Calculated properties

r2SCAN+rVV10 predicts that InSiTe (R-3m) has a calculated band gap of 0.61 eV.
r2SCAN gives Cu2ZnSiTe3S (Cm) a calculated band gap of 0.56 eV.
r2SCAN+U predicts that Sr2NiRhO6 (I4/m) has a calculated band gap of 0.60 eV.
r2SCAN gives Sc5Si3 (P63/mcm) a calculated band gap of 0.00 eV. Measurements on it find a band gap of 0 eV (metallic, no gap).